DFT results

According to DFT (r2SCAN), As4 Sc5 Te1 in Immm has an average self-force constant of Sc of 108 N/m, an average self-force constant of As of 133 N/m and an average self-force constant of Te of 136 N/m.
At the DFT (r2SCAN) level, Ag1 O6 Sb1 Te1 in P-31c shows an average self-force constant of Ag of 40 N/m, an average self-force constant of Sb of 569 N/m, an average self-force constant of Te of 705 N/m and an average self-force constant of O of 234 N/m.
At the DFT (r2SCAN) level, CaAu2 in Imma shows an average self-force constant of Ca of 52 N/m and an average self-force constant of Au of 88 N/m.
According to DFT (r2SCAN), Ba1 Mn1 P2 S8 in P-3 has an average self-force constant of Ba of 40 N/m, an average self-force constant of Mn of 170 N/m, an average self-force constant of P of 318 N/m and an average self-force constant of S of 134 N/m.
At the DFT (r2SCAN) level, tychite (Na6Mg2(CO3)4(SO4)) shows an average self-force constant of Na of 53 N/m, an average self-force constant of Mg of 165 N/m, an average self-force constant of C of 918 N/m, an average self-force constant of S of 1242 N/m and an average self-force constant of O of 388 N/m.
According to DFT (r2SCAN), Al1 Pt2 Sb1 Ti2 in I-42d has an average self-force constant of Ti of 174 N/m, an average self-force constant of Pt of 199 N/m, an average self-force constant of Al of 136 N/m and an average self-force constant of Sb of 188 N/m.
At the DFT (r2SCAN) level, Ag1 Bi1 F2 O1 in Cmcm shows an average self-force constant of Ag of 76 N/m, an average self-force constant of Bi of 198 N/m, an average self-force constant of O of 146 N/m and an average self-force constant of F of 60 N/m.
According to r2SCAN+rVV10, Sb2S3 in C2/m has an average self-force constant of Sb of 126 N/m and an average self-force constant of S of 99 N/m.
According to DFT (r2SCAN), O6 Sc1 Sn1 Ta1 in P42nm has an average self-force constant of Sc of 236 N/m, an average self-force constant of Sn of 405 N/m, an average self-force constant of Ta of 457 N/m and an average self-force constant of O of 223 N/m.
At the DFT (r2SCAN) level, shirokshinite (KNaMg2Si4O10F2) shows an average self-force constant of K of 20 N/m, an average self-force constant of Na of 112 N/m, an average self-force constant of Mg of 206 N/m, an average self-force constant of Si of 751 N/m, an average self-force constant of O of 360 N/m and an average self-force constant of F of 105 N/m.
According to DFT (r2SCAN), Ag1 Al2 Cu1 Se4 in I-42m has an average self-force constant of Ag of 58 N/m, an average self-force constant of Cu of 59 N/m, an average self-force constant of Al of 156 N/m and an average self-force constant of Se of 140 N/m.
At the DFT (r2SCAN) level, Hf1 Ru2 Si1 in Fm-3m shows an average self-force constant of Ru of 246 N/m, an average self-force constant of Hf of 293 N/m and an average self-force constant of Si of 119 N/m.
At the r2SCAN+rVV10 level, Cl7 Dy2 K1 in P21/c shows an average self-force constant of K of 22 N/m, an average self-force constant of Dy of 166 N/m and an average self-force constant of Cl of 74 N/m.
At the DFT (r2SCAN) level, Cl1 Cr1 O3 Rb1 in P21/c shows an average self-force constant of Rb of 31 N/m, an average self-force constant of Cr of 953 N/m, an average self-force constant of Cl of 93 N/m and an average self-force constant of O of 286 N/m.
At the DFT (r2SCAN) level, pyrochlore Hg2Sb2O7 shows an average self-force constant of Hg of 118 N/m, an average self-force constant of Sb of 558 N/m and an average self-force constant of O of 215 N/m.
According to DFT (r2SCAN), K2C3O3N3H in Cmcm has an average self-force constant of K of 35 N/m, an average self-force constant of C of 866 N/m, an average self-force constant of O of 404 N/m, an average self-force constant of N of 658 N/m and an average self-force constant of H of 258 N/m.